Crystal	Symmetry	Case	Theory	Remark	Surface energy [J/m²]
HfPo (101̄0)	P6₃/mmc, no. 194	thickness t = 9.6 Å	HSEsol	doubtful: it includes the strain energy of another functional's geometry	0.58